Simulation summary

(100)-oriented Si slab with a 2×1 reconstruction and every dimer atom singly terminated by H, one impact of a neutral 25 eV Ar atom, incident along the normal, aimed at a point 0.1 Å from the middle of the widest gap between the top atoms, on a line that passes 1.91 Å from Si 1.2 Å below the top and 0.15 Å from Si 2.5 Å below the top, slab at 0 K, at the moment of the greatest force on the projectile
functional: r2SCAN molecular dynamics
remark: the slab is thin for this impact; one trajectory, not a mean
projectile depth coordinate measured from the host's highest atom (positive into the solid): 1.09 Å

clean W(100), one impact of a neutral 8 eV He atom, incidence along the surface normal, impact parameter 1.19 Å with respect to first-layer W and 1.11 Å with respect to W at 1.5 Å depth, surface temperature 0 K, depth counted downward from the top host atom
functional: r2SCAN molecular dynamics
remark: one trajectory, not a mean
projectile depth position (t = 24 fs): -0.05 Å
projectile depth position (t = 33.9 fs): -0.20 Å
projectile depth position (t = 46.2 fs): -1.41 Å
projectile depth position (t = 56.7 fs): -2.89 Å
projectile depth position (t = 63.5 fs): -3.90 Å

clean Pt(111), one impact of a neutral 6.8 eV Xe atom, projectile launched 45° from the normal, aimed to miss one top-layer platinum atom by 1.37 Å and another by 0.74 Å, 0 K substrate, depths taken from the highest host atom, negative above it
functional: r2SCAN molecular dynamics
remark: one trajectory, not a mean
projectile depth position (t = 1.3 fs): -4.38 Å
projectile depth position (t = 24 fs): -3.87 Å
projectile depth position (t = 44.4 fs): -3.40 Å
projectile depth position (t = 64.9 fs): -2.94 Å
projectile depth position (t = 85.6 fs): -2.49 Å
projectile depth position (t = 107.9 fs): -2.09 Å